First-principles data

| crystal | symmetry | case | method | remark | result |
|---|---|---|---|---|---|
| bare Ta(110) | - | band of the bend of CH bonded to two C and two Ta (mixed with the skeletal bend at CH bonded to two C and two Ta; the 8th highest in wavenumber of 9 such; one mode per cell) at the reacting site after the step RuCp2 → Ru(C5H5)* + C5H5*, 1.2 nm² cell | GGA-PBEsol | such values missed their lab check in r2SCAN+rVV10; the product may have lower forms | harm. freq. 743 cm-1 |
| zinc-blende InP | - | (H_i + Se_P) complex, charge 0, C3v symmetry, further mode above the host's phonon bands: the 3rd highest of 3, largest on a P with 4 In and 1 H as neighbours | r²SCAN | - | harm. freq. 352 cm-1 |
| hydroxylated monoclinic HfO2(-111), with 2.3 terminal OH and 2.3 bridging OH per nm² | - | band of the antisymmetric Hf-O stretch of O bonded to three Hf and W (mixed with the Hf-F stretch of F bonded to Hf and W; one mode per cell) at the reacting site after the step O-H* + WF6 → O-WF5* + HF, 1.3 nm² cell | rev-vdW-DF2 | such values missed their lab check in r2SCAN+rVV10; other bonds also changed, which the equation doesn't show; the product may have lower forms | harm. freq. 554 cm-1 |
| alpha-GaN | - | (Sc_Ga + Be_Ga) complex, charge 0, Cs symmetry, local vibrational mode: the highest of 5 | HSE06 at r2SCAN's lattice | - | harm. freq. 817 cm-1 |
| α-cristobalite SiO2(101) with 4.9 single silanols per nm² | - | loss peak (mostly the umbrella of CH3 bonded to Si) in the infrared difference spectrum (after less before, reacting groups only, field normal to the surface, 20 cm-1 line width) of the step O-SiMe3* + [AlMe2(OiPr)]2 → O-Al2Me3(OiPr)2* + SiMe4 (earlier: SiMe3(NMe2) binds at O-H and loses NMe2 as HNMe2), 1.6 nm² cell | r2SCAN+rVV10 | such values missed their lab check in r2SCAN+rVV10; the product may have lower forms | harm. freq. 1274 cm-1 |
| diamond-cubic Ge | Fd-3m | Sn on Ge's site next to interstitial F, at the measured lattice, charge +1, C1 but nearly Cs symmetry, local vibrational mode: the 2nd highest of 2 | GGA-PBEsol | - | harmonic vibrational frequency (64-site supercell, single k-point) 302 cm-1 |
| O/Ir(111) at θ = 1/4 ML, fcc hollow sites, (2×2) | - | band of the C-C stretch of CH bonded to two C and Ru (mixed with the bend of CH bonded to two C and Ru; C-C stretch of CH2 bonded to two C; the highest in wavenumber of 4 such; one mode per cell) at the reacting site after the step Ru(EtCp)2 → C14H17Ru* + H* (Ru(EtCp)2 dissociates at a C-H bond of an ethyl's CH3), 1.0 nm² cell | GGA-PBEsol | such values missed their lab check in r2SCAN+rVV10; the product may have lower forms | harm. freq. 1463 cm-1 |
| diamond cubic Si | Fd-3m | S on Si's site next to interstitial N, charge 0, Cs symmetry, local vibrational mode: the 3rd highest of 3 | r²SCAN | a nearby empty level may soften the modes too much; may depend on the cell's size and k-points | harm. freq. 602 cm-1; localised-mode wavenumber in the harmonic approximation for ¹⁵N rather than ¹⁴N on the defect's N site 600 cm-1; ω_harm (²⁸Si → ³⁰Si at one Si 1.77 Å from defect N) 592 cm-1 |
| pristine Rh(111) | - | band of the wag of NH2 bonded to N and Rh (mixed with the bend of NH bonded to N and two Rh; one mode per cell) at the reacting site after the step N2H4 → NHNH2* + H* (N2H4 dissociates at a bond to H), 1.0 nm² cell | GGA-PBEsol | such values missed their lab check in r2SCAN+rVV10; the product may have lower forms | harm. freq. 1014 cm-1 |
| cubic Sc2O3 | - | (H_i + v_O) complex, charge -1, C1 symmetry, local vibrational mode: the highest of 3 | r²SCAN | - | harm. freq. 1517 cm-1; harmonic vibrational frequency (80-site supercell, single k-point) 1559 cm-1; harmonic wavenumber with deuterium substituted for the hydrogen atom of the defect 1080 cm-1 |
| pristine Ru(0001) | - | band of the skeletal bend at C bonded to O and W (mixed with the skeletal bend at C bonded to O, two Ru and W; skeletal bend at W bonded to five C and four Ru; the lower in wavenumber of 2 such; 2 modes per cell) at the reacting site after the step W(CO)6 → W(CO)5* + CO*, 1.0 nm² cell | GGA-PBEsol | such values missed their lab check in r2SCAN+rVV10; the product may have lower forms | mean harmonic wavenumber weighted by IR intensity 363 cm-1 |
| amorphous InGaZnO4 with 6.9 OH/nm² | - | band of the symmetric C-H stretch of CH3 bonded to Al (one mode per cell) at the reacting site after the step O-H* + O-AlMe2* → (O)2AlMe* + CH4 (earlier: AlMe3 monomer binds at O-H and loses Me as CH4), 1.2 nm² cell | GGA-PBEsol | such values missed their lab check in r2SCAN+rVV10; one small patch, and a learned potential made the glass; another conformer than in r2SCAN+rVV10; the product may have lower forms | harm. freq. 2943 cm-1 |